{"compound": "asymmetric 33.6° grain boundary (-2 -13 5)/(-3 -3 2) (Σ33) in bcc Mo", "method": "r²SCAN", "excess volume per unit interface area [Å]": 0.24, "smallest distance between two Mo atoms [Å]": 2.50}
{"compound": "asymmetric 22.6° grain boundary (13 -11 3)/(7 13 -9) (Σ13) in CsCl-type NiAl", "method": "r²SCAN", "excess volume per unit interface area [Å]": 0.29, "smallest distance between two Al atoms [Å]": 2.58, "minimum Al-Ni internuclear distance [Å]": 2.25, "smallest distance between two Ni atoms [Å]": 2.34}
{"compound": "asymmetric 24.2° tilt grain boundary about [0001], (8 -9 1 0)/(2 -1 -1 0) in hcp Ru", "method": "r²SCAN", "excess volume per unit interface area [Å]": 0.34, "smallest distance between two Ru atoms [Å]": 2.21}